DFT results

1. 4H-carborundum [P6_3mc, no. 186], gallium incorporated on the carbon sublattice (Ga_C), 4H, hex. C site, net charge -1, 1E+20 defects/cc, excl. free-carrier scattering: HSE06 (partly with r2SCAN force constants) + T-matrix and Boltzmann transport (remark: the same calculation in r2SCAN missed its lab check on dopants that give free carriers) average phonon-defect scattering rate at 2 THz due to the mass difference only 0.34 ns⁻¹, average phonon-defect scattering rate at 3 THz due to the mass difference only 2.1 ns⁻¹, average phonon-defect scattering rate at 4 THz due to the mass difference only 9.7 ns⁻¹, average phonon-defect scattering rate at 6 THz due to the mass difference only 150 ns⁻¹, average phonon-defect scattering rate at 8 THz due to the mass difference only 120 ns⁻¹, average phonon-defect scattering rate at 12 THz due to the mass difference only 59 ns⁻¹
2. cubic aluminium arsenide, silicon incorporated on the aluminum sublattice (Si_Al), defects of charge +1 at 1 × 10²⁰ cm⁻³, no scattering by free electrons or holes: r2SCAN + T-matrix and Boltzmann transport (remark: this method missed its lab check on dopants that give free carriers) average phonon-defect scattering rate at 0.5 THz due to the mass difference only 3.4e-06 ns⁻¹, average phonon-defect scattering rate at 1 THz due to the mass difference only 6e-05 ns⁻¹, average phonon-defect scattering rate at 1.5 THz due to the mass difference only 0.00037 ns⁻¹, average phonon-defect scattering rate at 2 THz due to the mass difference only 0.0017 ns⁻¹, average phonon-defect scattering rate at 3 THz due to the mass difference only 0.018 ns⁻¹, average phonon-defect scattering rate at 4 THz due to the mass difference only 0.017 ns⁻¹
3. C [Fd-3m], W on C's site, charge +1, 1 unpaired electron, no free-carrier scattering, 1e20 defects/cm³: r2SCAN + T-matrix and Boltzmann transport (remark: this method missed its lab check on dopants that give free carriers; leaves out scattering by the defect's spin or reorientation; rough, as its electronic state depends on the k-points; the force constants are rough) average phonon-defect scattering rate at 4 THz due to the mass difference only 26 ns⁻¹, average phonon-defect scattering rate at 6 THz due to the mass difference only 1400 ns⁻¹, average phonon-defect scattering rate at 8 THz due to the mass difference only 240 ns⁻¹, average phonon-defect scattering rate at 12 THz due to the mass difference only 75 ns⁻¹, average phonon-defect scattering rate at 16 THz due to the mass difference only 54 ns⁻¹, average phonon-defect scattering rate at 24 THz due to the mass difference only 76 ns⁻¹
4. zinc-blende BP [F-43m], Ta on B's site, neutral, 2 unpaired electrons, 1e20 defects/cm³: PBEsol (partly with r2SCAN force constants) + T-matrix and Boltzmann transport (remark: the same calculation in r2SCAN missed its lab check; leaves out scattering by the defect's spin or reorientation; from a small supercell, whose images affect the defect strongly) average phonon-defect scattering rate at 1.5 THz due to the mass difference only 1.6 ns⁻¹, average phonon-defect scattering rate at 2 THz due to the mass difference only 7.5 ns⁻¹, average phonon-defect scattering rate at 3 THz due to the mass difference only 200 ns⁻¹, average phonon-defect scattering rate at 4 THz due to the mass difference only 500 ns⁻¹, average phonon-defect scattering rate at 6 THz due to the mass difference only 67 ns⁻¹, average phonon-defect scattering rate at 8 THz due to the mass difference only 66 ns⁻¹
5. c-diindium trioxide, aluminum incorporated on the indium sublattice (Al_In), In site with S6 symmetry, neutral charge state, defect concentration 1 × 10²⁰ cm⁻³: PBEsol (partly with r2SCAN force constants) + T-matrix and Boltzmann transport (remark: the same calculation in r2SCAN missed its lab check) average phonon-defect scattering rate at 0.5 THz due to the mass difference only 0.0097 ns⁻¹, average phonon-defect scattering rate at 1 THz due to the mass difference only 0.15 ns⁻¹, average phonon-defect scattering rate at 1.5 THz due to the mass difference only 0.70 ns⁻¹, average phonon-defect scattering rate at 2 THz due to the mass difference only 2.2 ns⁻¹, average phonon-defect scattering rate at 3 THz due to the mass difference only 16 ns⁻¹, average phonon-defect scattering rate at 4 THz due to the mass difference only 33 ns⁻¹
6. 2H-aluminium nitride, arsenic incorporated on the aluminum sublattice (As_Al), defects of charge +2 at 1 × 10²⁰ cm⁻³, no scattering by free electrons or holes: r2SCAN + T-matrix and Boltzmann transport (remark: this method missed its lab check on dopants that give free carriers) average phonon-defect scattering rate at 2 THz due to the mass difference only 0.43 ns⁻¹, average phonon-defect scattering rate at 3 THz due to the mass difference only 2.9 ns⁻¹, average phonon-defect scattering rate at 4 THz due to the mass difference only 15 ns⁻¹, average phonon-defect scattering rate at 6 THz due to the mass difference only 180 ns⁻¹, average phonon-defect scattering rate at 8 THz due to the mass difference only 60 ns⁻¹, average phonon-defect scattering rate at 12 THz due to the mass difference only 56 ns⁻¹
7. c-boron nitride, carbon incorporated on the nitrogen sublattice (C_N), defects of charge -1 at 1 × 10²⁰ cm⁻³, no scattering by free electrons or holes: PBEsol (partly with r2SCAN force constants) + T-matrix and Boltzmann transport (remark: the same calculation in r2SCAN missed its lab check on dopants that give free carriers) average phonon-defect scattering rate at 3 THz due to the mass difference only 0.00058 ns⁻¹, average phonon-defect scattering rate at 4 THz due to the mass difference only 0.0019 ns⁻¹, average phonon-defect scattering rate at 6 THz due to the mass difference only 0.010 ns⁻¹, average phonon-defect scattering rate at 8 THz due to the mass difference only 0.034 ns⁻¹, average phonon-defect scattering rate at 12 THz due to the mass difference only 0.21 ns⁻¹, average phonon-defect scattering rate at 16 THz due to the mass difference only 0.99 ns⁻¹
8. IGZO [R3m, no. 160], scandium incorporated on the indium sublattice (Sc_In), ordered approximant, 1×10²⁶ neutral defects/m³: HSE06 (partly with r2SCAN force constants) + T-matrix and Boltzmann transport (remark: the same calculation in r2SCAN missed its lab check; the real, disordered material conducts heat much less well) average phonon-defect scattering rate at 0.5 THz due to the mass difference only 0.0052 ns⁻¹, average phonon-defect scattering rate at 1 THz due to the mass difference only 0.078 ns⁻¹, average phonon-defect scattering rate at 1.5 THz due to the mass difference only 0.41 ns⁻¹, average phonon-defect scattering rate at 2 THz due to the mass difference only 1.0 ns⁻¹, average phonon-defect scattering rate at 3 THz due to the mass difference only 11 ns⁻¹, average phonon-defect scattering rate at 4 THz due to the mass difference only 17 ns⁻¹
9. zinc-blende gallium monoarsenide [F-43m, no. 216], vanadium incorporated on the gallium sublattice, neutral defect with 2 unpaired electrons, concentration 1 × 10²⁰ cm⁻³: PBEsol (partly with r2SCAN force constants) + T-matrix and Boltzmann transport (remark: the same calculation in r2SCAN missed its lab check; leaves out scattering by the defect's spin or reorientation; from a small supercell, whose images affect the defect strongly) average phonon-defect scattering rate at 0.5 THz due to the mass difference only 0.00099 ns⁻¹, average phonon-defect scattering rate at 1 THz due to the mass difference only 0.020 ns⁻¹, average phonon-defect scattering rate at 1.5 THz due to the mass difference only 0.17 ns⁻¹, average phonon-defect scattering rate at 2 THz due to the mass difference only 1.3 ns⁻¹, average phonon-defect scattering rate at 3 THz due to the mass difference only 4.6 ns⁻¹, average phonon-defect scattering rate at 4 THz due to the mass difference only 0.66 ns⁻¹
10. zinc-blende indium monophosphide [F-43m, no. 216], antimony incorporated on the indium sublattice (Sb_In), defects of charge +2 at 1 × 10²⁰ cm⁻³, no scattering by free electrons or holes: HSE06 (partly with r2SCAN force constants) + T-matrix and Boltzmann transport (remark: the same calculation in r2SCAN missed its lab check on dopants that give free carriers) average phonon-defect scattering rate at 0.5 THz due to the mass difference only 0.00017 ns⁻¹, average phonon-defect scattering rate at 1 THz due to the mass difference only 0.0039 ns⁻¹, average phonon-defect scattering rate at 1.5 THz due to the mass difference only 0.044 ns⁻¹, average phonon-defect scattering rate at 2 THz due to the mass difference only 0.38 ns⁻¹, average phonon-defect scattering rate at 3 THz due to the mass difference only 0.42 ns⁻¹
11. zinc blende AsIn, In-site Er, electrically neutral, 1x10^20 defects/cc: HSE06 (partly with r2SCAN force constants) + T-matrix and Boltzmann transport (remark: the same calculation in r2SCAN missed its lab check) average phonon-defect scattering rate at 0.5 THz due to the mass difference only 0.013 ns⁻¹, average phonon-defect scattering rate at 1 THz due to the mass difference only 0.44 ns⁻¹, average phonon-defect scattering rate at 1.5 THz due to the mass difference only 10 ns⁻¹, average phonon-defect scattering rate at 2 THz due to the mass difference only 6.2 ns⁻¹
12. alpha-aluminum(III) oxide, indium incorporated on the aluminum sublattice (In_Al), charge state -2, off-center In, free-carrier scattering neglected, defect concentration 1×10²⁰ cm⁻³: r2SCAN + T-matrix and Boltzmann transport (remark: this method missed its lab check on dopants that give free carriers) average phonon-defect scattering rate at 2 THz due to the mass difference only 1.0 ns⁻¹, average phonon-defect scattering rate at 3 THz due to the mass difference only 8.7 ns⁻¹, average phonon-defect scattering rate at 4 THz due to the mass difference only 75 ns⁻¹, average phonon-defect scattering rate at 6 THz due to the mass difference only 160 ns⁻¹, average phonon-defect scattering rate at 8 THz due to the mass difference only 79 ns⁻¹, average phonon-defect scattering rate at 12 THz due to the mass difference only 42 ns⁻¹
13. cubic boron monoarsenide, antimony incorporated on the arsenic sublattice (Sb_As), neutral defects at 1e20 cm⁻³: HSE06 (partly with r2SCAN force constants) + T-matrix and Boltzmann transport (remark: the same calculation in r2SCAN missed its lab check) average phonon-defect scattering rate at 1.5 THz due to the mass difference only 0.096 ns⁻¹, average phonon-defect scattering rate at 2 THz due to the mass difference only 0.35 ns⁻¹, average phonon-defect scattering rate at 3 THz due to the mass difference only 3.2 ns⁻¹, average phonon-defect scattering rate at 4 THz due to the mass difference only 29 ns⁻¹, average phonon-defect scattering rate at 6 THz due to the mass difference only 28 ns⁻¹, average phonon-defect scattering rate at 8 THz due to the mass difference only 27 ns⁻¹
14. hexagonal gallium mononitride, bismuth incorporated on the gallium sublattice (Bi_Ga), neutral defects at 1e20 cm⁻³: r2SCAN + T-matrix and Boltzmann transport (remark: this method missed its lab check) average phonon-defect scattering rate at 1 THz due to the mass difference only 0.21 ns⁻¹, average phonon-defect scattering rate at 1.5 THz due to the mass difference only 1.4 ns⁻¹, average phonon-defect scattering rate at 2 THz due to the mass difference only 6.7 ns⁻¹, average phonon-defect scattering rate at 3 THz due to the mass difference only 140 ns⁻¹, average phonon-defect scattering rate at 4 THz due to the mass difference only 69 ns⁻¹, average phonon-defect scattering rate at 6 THz due to the mass difference only 34 ns⁻¹
15. cubic gallium monophosphide, germanium incorporated on the phosphorus sublattice (Ge_P), defects of charge -1 at 1 × 10²⁰ cm⁻³, no scattering by free electrons or holes: r2SCAN + T-matrix and Boltzmann transport (remark: this method missed its lab check on dopants that give free carriers) average phonon-defect scattering rate at 0.5 THz due to the mass difference only 0.0033 ns⁻¹, average phonon-defect scattering rate at 1 THz due to the mass difference only 0.060 ns⁻¹, average phonon-defect scattering rate at 1.5 THz due to the mass difference only 0.40 ns⁻¹, average phonon-defect scattering rate at 2 THz due to the mass difference only 2.0 ns⁻¹, average phonon-defect scattering rate at 3 THz due to the mass difference only 13 ns⁻¹
16. MgO [Fm-3m], Au on Mg's site, charge -1, no free-carrier scattering, 1e20 defects/cm³: PBEsol (partly with r2SCAN force constants) + T-matrix and Boltzmann transport (remark: the same calculation in r2SCAN missed its lab check on dopants that give free carriers) average phonon-defect scattering rate at 2 THz due to the mass difference only 14 ns⁻¹, average phonon-defect scattering rate at 3 THz due to the mass difference only 620 ns⁻¹, average phonon-defect scattering rate at 4 THz due to the mass difference only 150 ns⁻¹, average phonon-defect scattering rate at 6 THz due to the mass difference only 44 ns⁻¹, average phonon-defect scattering rate at 8 THz due to the mass difference only 25 ns⁻¹, average phonon-defect scattering rate at 12 THz due to the mass difference only 20 ns⁻¹